crystal, space group, case, functional, remark, result, experiment
ordered Mg0.25Zn0.75O, -, "(010)-oriented film, t_film ≈ 8 Å, surface ∥ parent {110}_tet, Cd replacing the outermost Zn", PBE, -, work function Φ 5.6 eV, -
Zr2CN, No. 166, "neutral N vacancy (VN), supercell size: 28 atoms, reference: pure elements", PBEsol, -, defect formation energy 3.2 eV, -
Sn2HfS5Se, No. 156, "Sb at the Se position (SbSe), substitution level 1/4", LDA, doubtful: it includes the strain energy of another functional's geometry, substitution energy E_sub 1.3 eV, -
InGaSb2, P3m1, "(11-20) surface, 8.9 Å film", PBEsol, -, conduction band minimum below the vacuum level 3.9 eV, -
InAl2GaAs3Sb, Cm, -, HSE06, doubtful: it includes the strain energy of another functional's geometry, mixing enthalpy with respect to Cm InGa3As3Sb and Cm InAl3As3Sb 9.690 meV per atom, -
TaHfSi, No. 46, "(010) face, 12.6 Å slab", r2SCAN, -, D(E) averaged from about 0.2 eV below to about 0.2 eV above E_F 0.731 states/eV per atom, -
In2AlN3, P-3m1, "Sn substituting for In (site 1 of 2), 25% Sn", PBEsol, -, lattice parameter along the a axis 3.166 Å; c 15.74 Å; mean dopant–neighbour distance over the 6 closest atoms 2.312 Å; relative variation of the volume per atom 2.847 %, -
wurtzite InN, P63mc, "(11-20) surface, 7.1 Å film", PBEsol, -, conduction band minimum below the vacuum level 4.9 eV, InN (P63mc): electron affinity = 5.8 eV (approximate)